First-principles data

Crystal; Symmetry; Case; Theory; Result
Al₃AsP₂; P-4m2, tetragonal; -; TASK; calculated direct band gap 2.319 eV
Na3AgF3Br; Pm-3m; -; r2SCAN; volume per atom 17.0 Å^3/atom
Cs3RbTe2; P-4m2; -; PET-OMat-S (machine-learned potential); "shear modulus (VRH average) 4.16 GPa; Young's modulus (Voigt–Reuss–Hill average) 10.95 GPa; C11 15.60 GPa; C12 8.04 GPa; C13 6.40 GPa; C33 17.12 GPa"
MgLaY intermetallic; I4mm, tetragonal; -; PBEsol; density of states within about 0.4 eV of the Fermi energy 1.173 states/eV per atom
Ta2W2Mo; I4mm; +3% uniaxial strain along [100]; SevenNet-l3i5 (machine-learned potential); volume per atom 16.9 Å^3/atom
CaScCu₂Al₂ intermetallic; P-3m1, trigonal; -; vdW-DF3-opt2; E_form -0.38 eV atom⁻¹
BaMnRhP2; I-4m2; -; PBEsol+DMFT; "largest local d moment surviving at long times in the paramagnet 0.663 Bohr magnetons; max. d-shell μ_inst 2.092 Bohr magnetons; quasiparticle mass renormalisation 1.526"
MgYNi2Ga2; P-3m1; -; PBEsol; "density of states within about 0.2 eV of the Fermi energy 0.601 states/eV per atom; shear modulus (VRH average) 43.36 GPa; Young's modulus (Voigt–Reuss–Hill average) 113.9 GPa; C11 196.2 GPa; C12 84.59 GPa; C13 63.81 GPa"